DFT results

crystal & space group & observed & functional & remark & energy of formation [eV/atom] \\
\hline
In4GaBi5 & I-4m2 & - & PET-OMAD-S (machine-learned potential) & - & 0.1 \\
monoclinic Mo$_{2}$SeTe$_{7}$W$_{2}$ & Pm, monoclinic & - & PBE+D3(BJ) & - & -0.2 \\
orthorhombic CoNi$_{3}$Si$_{8}$ & Pmmm, orthorhombic & - & MACE-MPA-0 (machine-learned potential) & - & -0.4 \\
monoclinic Si$_{2}$Sn & Cm, monoclinic & - & r2SCAN & - & 0.2 \\
monoclinic Cd$_{4}$S$_{3}$Se & C2/m, monoclinic & - & SevenNet-l3i5 (machine-learned potential) & - & -0.5 \\
Al3TaO7 & C2221 & - & r2SCAN & doubtful: it includes the strain energy of another functional's geometry & -2.9 \\
orthorhombic S$_{3}$Sb$_{2}$ & Pnma, orthorhombic & formation enthalpy -35.7 kcal/mol (291 K) & LAK & doubtful: it includes the strain energy of another functional's geometry & -0.3 \\
hexagonal CoPd & P$\bar{6}$m2, hexagonal & - & PBEsol & - & 0.1 \\
tetragonal BaCdGa$_{2}$Pd & P4/nmm, tetragonal & - & PBEsol & - & -0.5 \\
ReSSe & P-6m2 & - & PBE+D3(BJ) & - & -0.2 \\
tetragonal Al$_{2}$LaO$_{6}$Sc & I$\bar{4}$2m, tetragonal & - & PBEsol & - & -3.3 \\
ordered PbS$_{0.25}$Se$_{0.25}$Te$_{0.5}$ & P3m1 & - & r2SCAN & - & -0.4 \\